Calculated properties

Formula & Space group & Theory & Remark & ΔH_mix relative to Nb2AsP (Cm) and Ta2AsP (Cm) [meV/atom] \\
\hline
TaNb3As2P2 & Cm & BLYP & doubtful: it includes the strain energy of another functional's geometry & -2.428 \\